First-principles data

Pb3Zn3Se5Te (space group P3m1) by r2SCAN-L -> directional harmonic mean hole mass ⟨1/m_h*⟩⁻¹ 0.398 mₑ
hexagonal Pd2Ge (space group P-62m), -1% biaxial strain in the (0001) plane by r²SCAN -> minimum optical phonon frequency ω_min at the Γ point (imaginary modes negative) 55.93 cm⁻¹
Sn₂InAu (space group P4/mmm) by r²SCAN -> cell volume per atom 24.4 Å^3/atom
Pt₂Si (space group I4/mmm) by PBEsol -> density of electronic states g(E) within roughly 0.2 eV on either side of the Fermi level 0.249 states/eV per atom, avg. Fermi velocity v_F 10.48 10⁵ m/s